DFT results

Within PBEsol, Ga3Al5N8 [P1] (ordered, space group P1, 58% unlike pairs) is found to have a volume of 10.8 Å³/atom.
Within SevenNet-l3i5 (machine-learned potential), KVSe2O8 [C2/m] is found to have a bulk modulus B of 28 GPa.
Rb5CuBiP [R3m] was studied in HSE06, where its E_form equals -0.29 eV atom⁻¹.
SrGeSb2O8 [C2/m] was studied in LAK (remark: doubtful), where its directionally averaged hole effective mass (harmonic mean) equals 2.312 m0.
Within PBEsol, Cd3Hg3S2Te4 [Pm] is found to have a volume of 31.2 Å³/atom.
VIrGe [P-42m] was studied in PBEsol, where its second-order elastic constant C33 equals 256.9 GPa, its second-order elastic constant C44 equals 72.41 GPa, its ν_VRH equals 0.349, its speed of sound (longitudinal, polycrystalline) equals 5.129 km s⁻¹, its polycrystalline shear wave velocity equals 2.467 km s⁻¹ and its elastic Debye temperature θD equals 325.7 K.
Zr5GaSn2 [I4/mcm] was studied in v2-sregTM, where its N(E) within ~0.4 eV of EF equals 0.951 states/eV per atom.
CrRuP [Pnma] (+1.6% biaxial strain in the (001) plane) was studied in PBEsol+DMFT, where its maximum long-time d-shell magnetic moment in the paramagnetic phase equals 3.364 μB and its largest equal-time local magnetic moment of any d shell equals 3.637 μB.
Mo2Ag3Co3 [Amm2] (+3% strain along the [010] axis, no transverse cell relaxation) was studied in r2SCAN, where its magnetic moment per atom equals 0.60 μB per atom.
N [P2_1] (at 1 GPa) was studied in LDA, where its volume equals 15.2 Å³/atom.
AuAsSe4 [C2/c] was studied in r2SCAN, where its E_form equals 0.01 eV atom⁻¹.
Within PBEsol, Sc2InB2N5 [R3m] (at 1.5 GPa) is found to have a volume of 11.3 Å³/atom.